When the Va_Ga^× defect (site 1 of 8) in Ga2TeSe in P3m1 (48-atom cell, from the pure elements) is calculated with PET-OMat-S+D3(BJ) (machine-learned potential), the formation energy is 2.56 eV.
We ran DFT-PBE on an isolated sheet of HfSn2Te5Se and found that its average nearest-neighbor distance ⟨d_NN⟩ is 2.860 Å, its geometric thickness (center to center of the outermost atoms) is 3.830 Å, its unit-cell parameter a is 3.927 Å, its cell length b is 21.90 Å and its mean bond length at the Te site for 3-fold coordination is 2.970 Å.